Simulation summary

crystal, case, method, remark, ¹³⁹La isotropic hyperfine coupling constant [MHz], b(¹³⁹La) (A∥ = a_iso + 2b) [MHz]
A-type La2O3, "substitutional tin on the lanthanum site (Sn_La), charge -2, spin 1/2, about C1 symmetry, nucleus: La with 7 O at 2.34 to 3.04 Å, 3.67 Å from the atom with the most spin", r²SCAN on HSE06 geometries, this charge is never the stable one; the isotropic part lacks core polarization, 21.9, 5.27